hexagonal LuNbO3 (P63/mcm, no. 193) by r²SCAN -> volume 12.9 Å³ per atom